DFT results

Within MS-PBEl, the Sn(Ge) defect in GeV7 (space group Pm-3, no. 200) (1 in 4) (remark: doubtful: it includes the strain energy of another functional's geometry) is found to have a substitutional energy of 1.14 eV.

The Ta(Sc) defect in B1 scandium monosulphide (1 in 16) was studied in AM05 (remark: doubtful: it includes the strain energy of another functional's geometry), where its substitutional energy equals 3.37 eV.

A neutral Ti vacancy in TiAl2 (space group I41/amd) (24-atom cell, Ti-rich) was studied in DFT-PBEsol, where its E_form equals 2.17 eV.

Pd3S2 (space group R32, no. 155) was studied in DFT-r2SCAN, where its mean atomic volume equals 17.2 Å³ per atom.

Mo5V3 (space group P4/mmm, no. 123) was studied in LAK, where its average DOS within approximately ±0.4 eV of the Fermi level equals 0.602 states/eV per atom.

Within DFT-PBEsol, the (100) Rh3Sn4 surface (space group C2/m, no. 12) (6.3 Å film) is found to have a theoretical VBM–CBM gap of 0.00 eV.

CaNi2O5 (space group Cmcm, no. 63) was studied in DFT-r2SCAN (remark: not the ground state), where its average DOS within approximately ±0.4 eV of the Fermi level equals 0.279 states/eV per atom, its spin polarization around the Fermi energy equals -2.93 % and its maximum local spin moment equals 1.126 Bohr magnetons.

Within r2SCAN+SOC, the (101) Cl4K2O2Os surface (space group I4/mmm, no. 139) (21.7 Å film) is found to have a theoretical minimum direct energy gap of 1.992 eV.